Computed values

| Compound | Space group | Theory | Calculated minimum vertical band gap [eV] |
|---|---|---|---|
| FeSeS | No. 31 | RS-DDH | 1.680 |
| francium potassium iodide (FrKI₂) | No. 166 | DD-r2SCANH | 6.146 |